- wurtzite CdS, Ta_{Cd} center: HSE06 nearest-neighbour Ta–S distance, charge state +3 2.28 Å, magnitude of the Ta displacement from its lattice site for defect charge +3 0.02 Å, nearest-neighbour Ta–S distance, charge state +2 2.36 Å, magnitude of the Ta displacement from its lattice site for defect charge +2 0.03 Å
- 1T-HfS2, Ta_{Hf} center: HSE06 nearest-neighbour Ta–S distance, charge state +1 2.45 Å, magnitude of the Ta displacement from its lattice site for defect charge +1 0.01 Å, nearest-neighbour Ta–S distance, charge state 0 2.46 Å, magnitude of the Ta displacement from its lattice site for defect charge 0 0.00 Å, nearest-neighbour Ta–S distance, charge state -1 2.50 Å, magnitude of the Ta displacement from its lattice site for defect charge -1 0.00 Å